{"compound": "reduced-density amorphous InGaZnO₄ (ρ = 4.75 g cm⁻³)", "system": "In atom (bonded to 5 O; 3.95 Å from the defect) at interstitial H (charge -1; as H on metal; nearest metals Ga at 1.6 Å, In at 2.2 Å, Zn at 3.5 Å, Zn at 3.8 Å and In at 4.0 Å)", "method": "HSE06 on r2SCAN geometries", "remark": "such values missed their lab check, which had only other elements; a learned potential made the glass; usually not the lowest form at this charge", "¹¹⁵In NMR quadrupolar coupling parameter C_Q [MHz]": 423}